DFT results

Compound & Space group & System & Functional & Remark & Electronic density of states near the Fermi level (within about 0.4 eV) [states/eV per atom] \\
\hline
HfIr2Zn & Fm-3m, cubic & gallium on the zinc site, 1 in every 8 substituted & SOGGA & doubtful & 0.399 \\
SrZn3Ga & I4mm, tetragonal & aluminum on the gallium site, 1 in every 5 substituted & GAM & - & 0.482 \\